Calculated properties

crystal  case  theory  remark  kt2 (electromechanical coupling) [%]
Ca and Ti co-doped wurtzite AlN (16.7% and 16.7% of cation sites, respectively)  unstressed, disorder represented by a single Al32Ca8Ti8N48 quasirandom cell  DFT (r2SCAN)  the same calculation in r2SCAN+rVV10 missed its lab check  6.3